Crystal  Symmetry  Case  Theory  Remark  Result
SiO2  P3121  α-quartz structure, in uniaxial strain normal to (0001), lateral lattice held  GGA-PBEsol  -  true tensile stress (at 42.8% tensile strain) 53.8 GPa; true tensile stress (at 43.5% tensile strain) 52.2 GPa; true tensile stress (at 44.2% tensile strain) 50.6 GPa; true tensile stress (at 45% tensile strain) 49.1 GPa; true tensile stress (at 45.8% tensile strain) 47.8 GPa; true tensile stress (at 46.5% tensile strain) 46.3 GPa
reaction Ti(N(CH3)2)4(g) + 3/2 [AlI3]2(g) + 5/2 H2(g) → Al3Ti(s) + 4 CH3NCH2(g) + 9 HI(g)  -  -  rev-vdW-DF2  this method missed its lab check, putting depositions too far uphill  electronic reaction energy 14.67 eV; reaction free energy with each gas at 1 bar (200 °C) 8.20 eV; reaction free energy with each gas at 1 bar (300 °C) 7.05 eV; reaction free energy with each gas at 1 bar (400 °C) 5.91 eV
transition state of the gas-phase reaction Ru(dmpd)2 + Si(OH)4 → Ru(OSi(OH)3)(dmpd) + Hdmpd  -  singlet path; second reactant: a molecular model of a silanol, in a model with no Si-H; surface modeled: silica; Hdmpd: 2,4-dimethyl-1,3-pentadiene, dmpd: 2,4-dimethylpentadienyl  ωB97X-D3(BJ)  -  Ru-C distance (breaking bond) 2.13 Å; Ru-C Mayer bond order (breaking bond) 1.87; H-O distance (breaking bond) 1.22 Å; H-O Mayer bond order (breaking bond) 0.39; Ru-O distance (forming bond) 2.10 Å; Ru-O Mayer bond order (forming bond) 0.35
decomposition step of surface-bound cyclic CH$_{2}$CH$_{2}$CH$_{2}$CH$_{2}$CH$_{2}$ to cyclic CH$_{2}$CH$_{2}$CH$_{2}$CH$_{2}$CH plus adsorbed H on Al/Sc-terminated Al$_{3}$Sc(111)  -  -  rev-vdW-DF2  this method missed its lab check  activation barrier from the adsorbed reactant 1.09 eV; energy of the transition state relative to the gas-phase reactant 0.62 eV
P in place of one Al atom 4.2 Å below the Al/Ru-terminated RuAl(110) surface  -  -  rev-vdW-DF2  this method missed its lab check on pure metals  substitution energy (P taken from gaseous PH3 minus 3/2 H2, Al returned to solid Al) -0.45 eV
Rh-Al compound RhAl  Pm-3m  Al monovacancy  r2SCAN + defect scattering theory  not checked against measurements; may not be converged with the cell's size  residual resistivity in the dilute limit 4.87 μΩ cm per at.%
CH$_{2}$C(O)CHNCH$_{2}$O on Cu(111)  -  -  r2SCAN+rVV10//rev-vdW-DF2  the same calculation in rev-vdW-DF2 missed its lab check  formation energy (against CH4(g), H2O(g), NH3(g) and H2(g)) 6.18 eV
HfO$_{2}$ in the tetragonal P42/nmc structure with Sc replacing 12.5% of the cations, charge-balanced by vacancies on 3.12% of the O sites  -  clamped to the polar phase's (001) plane at +2% biaxial strain, in its own lowest orientation, one quasi-random Hf28Sc4O62 cell  HSE06 on r2SCAN+rVV10 geometries  not checked against measurements; the tetragonal cell is distorted, and is tetragonal only on average  calculated band gap (counting any defect levels) 5.73 eV